With GAM, we obtain for Ga2SnTe (I-42d) (remark: without LO-TO splitting) a highest phonon wavenumber at q = 0 (without LO–TO splitting) of 212 cm^-1. Calculations on Mg6SeTe5 (R3) (+1% biaxial strain in the (10-10) plane) with PET-OMat-S (machine-learned potential) (remark: without LO-TO splitting) yield a highest phonon wavenumber at q = 0 (without LO–TO splitting) of 263 cm^-1. With HSE06 hybrid DFT, we obtain for LiCd2GaTe4 (I-42m) (remark: without LO-TO splitting) a highest phonon wavenumber at q = 0 (without LO–TO splitting) of 292 cm^-1. With SevenNet-l3i5 (machine-learned potential), we obtain for Sc2GeSe (R-3m) (applied [0001]–[1-100] shear of +3.38%) (remark: without LO-TO splitting) a highest phonon wavenumber at q = 0 (without LO–TO splitting) of 200 cm^-1. With DFT (PBEsol), we obtain for ordered InP0.5As0.25Sb0.25 (P-42m) (remark: without LO-TO splitting) a highest phonon wavenumber at q = 0 (without LO–TO splitting) of 291 cm^-1. With DFT (PBEsol), we obtain for Sc4SnN2Se (P-6m2) (remark: without LO-TO splitting) a highest phonon wavenumber at q = 0 (without LO–TO splitting) of 459 cm^-1. With HSE06+D3(BJ), we obtain for Sb4Se3 (Pnma) (remark: without LO-TO splitting) a highest phonon wavenumber at q = 0 (without LO–TO splitting) of 225 cm^-1. With DFT (PBEsol), we obtain for Ca2AlSi3 (Imm2) (remark: without LO-TO splitting) a highest phonon wavenumber at q = 0 (without LO–TO splitting) of 460 cm^-1.